First-principles data

1. ordered PtGe0.25Si0.75 (space group Pmc2_1), neutral V_Si (site 2 of 3), 32-atom cell, from the pure elements: PET-MAD-S 1.6 (machine-learned potential) ΔEf 1.28 eV